Computed values

r2SCAN+U+rVV10 gives triclinic MgCuTeSe3O10 (P1) a ρ of 4.70 g/cc and an E$_{compound}$ − E$_{competing}$ phases of 40 meV atom⁻¹. r²SCAN predicts that InNi$_{5}$KN$_{2}$ (P4/mmm) has a ρ of 6.19 g/cc, an E$_{compound}$ − E$_{competing}$ phases of 62 meV atom⁻¹, a crystal binding energy relative to isolated atoms of 4.07 eV per atom and an electronic DOS g(E$_{F}$) of 0.54 per eV per atom.